First-principles data

According to DFT-PBE, BaSrTi2O6 in Pm has a mean electron mass of 0.65 m_e.

According to DFT-PBE, inverse spinel MgGa2O4 in Imma (+1.5% uniaxial strain along [001]) (remark: doubtful: the differences between the cells may be largely numerical noise or rounding) has a mean electron mass of 0.25 m_e.

According to DFT-PBE, LaIn2N3 in P-3m1 (remark: doubtful: the gap is so narrow that the bands may be inverted) has a mean electron mass of 0.12 m_e.

At the mBJ level, Pb3ZrTi2O9 in Cmmm (remark: doubtful) shows a mean electron mass of 0.91 m_e.

According to DFT-PBE, rock-salt CaSe (+1.5% uniaxial strain along [110], other dimensions held) (remark: doubtful) has a mean electron mass of 0.41 m_e.

At the PBE+D3(BJ) level, CsCdF2I in Pmmm (+1% biaxial strain in the (001) plane, other dimensions held) shows a mean electron mass of 0.35 m_e.

According to DFT-r2SCAN, Pd3Nb2Se8 in Pbam (-1% biaxial strain in the (001) plane) (remark: doubtful) has a mean electron mass of 0.55 m_e.

According to revTPSS, Mg3O2S in P-3m1 has a mean electron mass of 0.27 m_e.

At the GFN1-xTB (tight binding) level, GeSi2N4 in P2_1/m (+0.8% biaxial strain in the (001) plane) shows a mean electron mass of 1.05 m_e.

According to WC, Al4P3As in I-42m has a mean electron mass of 0.30 m_e.

At the WC level, SnSiC2 in P3m1 shows a mean electron mass of 0.33 m_e.

According to DFT (LDA), Ge5Si in Imm2 (+1.5% biaxial strain in the (001) plane) (remark: doubtful: the gap is so narrow that the bands may be inverted) has a mean electron mass of 0.25 m_e.

According to DFT-PBEsol, LiAgTa2O6 in R3 (-1% biaxial strain in the (0001) plane) has a mean electron mass of 0.88 m_e.

According to DFT-PBE, InScAl2N4 in P3m1 has a mean electron mass of 0.27 m_e.

According to GLLB-SC, SnHfS4 in P3m1 (on the lattice of SnPtS4) has a mean electron mass of 0.58 m_e.

According to DFT-PBEsol, Rb5CuSe3 in P-62m (+3% biaxial strain in the (11-20) plane) (remark: doubtful: the gap is so narrow that the bands may be inverted) has a mean electron mass of 0.20 m_e.